* GaCr2Se4 [Fd-3m]: DFT-r2SCAN density of states at the Fermi level 0.28 per eV per atom
* Rb4Ag3Cl10 [I4/mmm]: r²SCAN+rVV10 CIELAB lightness L* 37, a* value 17, b* value 38, CIELAB chroma C* 42
* TiCu5Zn2 [I4/mmm]: DFT-r2SCAN titanium electric field gradient (Vzz) 0.79 ×10²¹ V/m², EFG asymmetry parameter η at the Ti site 0.00, size of the Ti NMR quadrupolar coupling CQ 4.72 MHz, highest nuclear quadrupole resonance frequency of titanium 1.01 MHz, zinc electric field gradient (Vzz) -1.62 ×10²¹ V/m², EFG asymmetry parameter η at the Zn site 0.00
* CsCl-type RhZn: DFT-r2SCAN real permittivity ε′ at 633 nm -0.68, imaginary permittivity ε″ at 633 nm 9.6
* PrNiGe2 [Cmcm]: DFT-r2SCAN interband part of Im ε(ω) at a photon energy of 3 eV 13, interband part of Im ε(ω) at a photon energy of 5 eV 11
* Ba2GaMoO6 [I4/mmm]: r²SCAN+U mean Bader basin volume V_Bader of Ba 20.4 Å³, mean Bader basin volume V_Bader of Ga 7.2 Å³, mean Bader basin volume V_Bader of Mo 9.3 Å³, mean Bader basin volume V_Bader of O 12.1 Å³
* Ba2 Pt1 Si3 [Fmmm]: DFT-r2SCAN ⟨ε2^inter⟩ (800–2500 nm) 25
* Mo3 V1 [Fm-3m]: DFT-r2SCAN average net Bader charge per V atom 0.74 e, average net Bader charge per Mo atom -0.25 e